- LaBe2Al in R3m: PBEsol mass density 4.30 g/cm³, D(E_F) 0.48 per eV per atom
- ScCuBe2 in Cmcm: r²SCAN mass density 4.11 g/cm³, crystal binding energy relative to isolated atoms 4.00 eV atom⁻¹, D(E_F) 0.53 per eV per atom
- Ac2BiTe in R-3m: r²SCAN mass density 8.32 g/cm³, signed distance to the hull of all other phases (positive above) -3 meV per atom, crystal binding energy relative to isolated atoms 4.46 eV atom⁻¹, D(E_F) 0.42 per eV per atom
- Ba2ZrSeS3 in Immm: r²SCAN+rVV10 mass density 4.45 g/cm³, signed distance to the hull of all other phases (positive above) 77 meV per atom, crystal binding energy relative to isolated atoms 5.35 eV atom⁻¹
- Hf2TiSb in I-42m: r²SCAN mass density 10.41 g/cm³, signed distance to the hull of all other phases (positive above) 75 meV per atom, crystal binding energy relative to isolated atoms 5.36 eV atom⁻¹, D(E_F) 0.79 per eV per atom
- ThPd2Be2 in I4/mmm: PBEsol mass density 9.92 g/cm³, D(E_F) 0.59 per eV per atom
- Ra2LaI2Br5 in P2_1/m: r²SCAN+rVV10 mass density 5.62 g/cm³, signed distance to the hull of all other phases (positive above) 86 meV per atom, crystal binding energy relative to isolated atoms 4.02 eV atom⁻¹
- Cs3HoS3 in C2/m: r²SCAN+rVV10 mass density 3.98 g/cm³, signed distance to the hull of all other phases (positive above) 62 meV per atom
- Y2Zn3Sn in P3m1: r²SCAN mass density 6.38 g/cm³, signed distance to the hull of all other phases (positive above) 1 meV per atom, crystal binding energy relative to isolated atoms 3.23 eV atom⁻¹, D(E_F) 0.16 per eV per atom
- RuBi4I2 in I4/m: rev-vdW-DF2 mass density 8.22 g/cm³, signed distance to the hull of all other phases (positive above) -7 meV per atom
- Nd2Ti2O7 in I-42d: r²SCAN mass density 5.97 g/cm³, signed distance to the hull of all other phases (positive above) 44 meV per atom; vs measured: Nd2Ti2O7 (P21/m): density 5850 kg/m³
- Hg3AsS4Cl in P31c: r²SCAN+rVV10 mass density 6.34 g/cm³, signed distance to the hull of all other phases (positive above) 65 meV per atom, crystal binding energy relative to isolated atoms 2.38 eV atom⁻¹
- AgNbMoO6 in P-1: r²SCAN mass density 5.28 g/cm³, signed distance to the hull of all other phases (positive above) 30 meV per atom, crystal binding energy relative to isolated atoms 5.63 eV atom⁻¹
- Sr2HgF6 in Immm: r²SCAN mass density 5.82 g/cm³, signed distance to the hull of all other phases (positive above) 7 meV per atom, crystal binding energy relative to isolated atoms 4.39 eV atom⁻¹
- CaIn4P4 in P6_3mc, no spin: r²SCAN mass density 4.54 g/cm³, crystal binding energy relative to isolated atoms 3.38 eV atom⁻¹
- ecandrewsite (ZnTiO3): vdW-DF3-opt2 mass density 5.16 g/cm³, signed distance to the hull of all other phases (positive above) 10 meV per atom; vs measured: density 5.16 g/cm³
- InF3 in R-3c: r²SCAN+rVV10 mass density 5.11 g/cm³, signed distance to the hull of all other phases (positive above) 9 meV per atom, crystal binding energy relative to isolated atoms 4.16 eV atom⁻¹; vs measured: density 4.39 g/cm³ (hexagonal, 298 K), cohesive energy 4.31 eV per atom (heats of formation)
- TeO2 in Pbcn: r²SCAN+rVV10 mass density 5.27 g/cm³, signed distance to the hull of all other phases (positive above) 38 meV per atom, crystal binding energy relative to isolated atoms 3.82 eV atom⁻¹; vs measured: TeO2 (P41212): density 5.9 g/cm³, cohesive energy 241.8 kcal/mol, or 3.495 eV per atom
- Cd2Ti3O8 in C2/m: r²SCAN mass density 5.27 g/cm³, signed distance to the hull of all other phases (positive above) 12 meV per atom, crystal binding energy relative to isolated atoms 5.71 eV atom⁻¹
- HfAuGa in F-43m: r²SCAN mass density 12.32 g/cm³, signed distance to the hull of all other phases (positive above) -23 meV per atom, crystal binding energy relative to isolated atoms 4.80 eV atom⁻¹
- SrOsH8 in Ccce: r²SCAN+rVV10 mass density 5.18 g/cm³, signed distance to the hull of all other phases (positive above) -41 meV per atom, crystal binding energy relative to isolated atoms 3.26 eV atom⁻¹
- SrPtO3 in Cmcm: r²SCAN mass density 8.82 g/cm³, crystal binding energy relative to isolated atoms 4.92 eV atom⁻¹
- CaSnP2Se6 in Pc: r²SCAN mass density 4.45 g/cm³, crystal binding energy relative to isolated atoms 3.40 eV atom⁻¹
- LiRaF3 in Pm-3m: r²SCAN+rVV10 mass density 7.24 g/cm³, signed distance to the hull of all other phases (positive above) -46 meV per atom, crystal binding energy relative to isolated atoms 4.98 eV atom⁻¹
- TcCoAlSi in F-43m: PBEsol mass density 7.36 g/cm³, D(E_F) 0.49 per eV per atom
- SrMgZn4P4 in P-3m1: r²SCAN mass density 4.38 g/cm³, signed distance to the hull of all other phases (positive above) 8 meV per atom, crystal binding energy relative to isolated atoms 2.95 eV atom⁻¹
- In2(NO2)Cl5 in C2: rev-vdW-DF2 mass density 3.09 g/cm³, signed distance to the hull of all other phases (positive above) 96 meV per atom
- OsBe in Pm-3m: r²SCAN mass density 15.29 g/cm³, crystal binding energy relative to isolated atoms 5.97 eV atom⁻¹, D(E_F) 0.71 per eV per atom
- AuCl in I4_1/amd: r²SCAN+rVV10 mass density 7.95 g/cm³, signed distance to the hull of all other phases (positive above) 10 meV per atom, crystal binding energy relative to isolated atoms 2.87 eV atom⁻¹; vs measured: density 7.57 g/cm³, cohesive energy 526 kJ/mol, or 2.73 eV per atom (heats of formation)
- K5V3F20 in P-1: r²SCAN mass density 2.99 g/cm³, signed distance to the hull of all other phases (positive above) 29 meV per atom, crystal binding energy relative to isolated atoms 4.32 eV atom⁻¹
- RbCu4Se3 in P4/mmm: r²SCAN+rVV10 mass density 6.09 g/cm³, signed distance to the hull of all other phases (positive above) 13 meV per atom, crystal binding energy relative to isolated atoms 3.63 eV atom⁻¹, D(E_F) 0.37 per eV per atom
- LaCd3 in Fm-3m: r²SCAN mass density 7.89 g/cm³, signed distance to the hull of all other phases (positive above) 20 meV per atom, D(E_F) 0.40 per eV per atom